DFT results

Compound, Symmetry, Functional, Enthalpy of formation [eV atom⁻¹]
Ta4Nb4MnFe, Cmmm, r2SCAN meta-GGA, 0.02
LiSrBi, P4/nmm, GGA-PBEsol, -0.86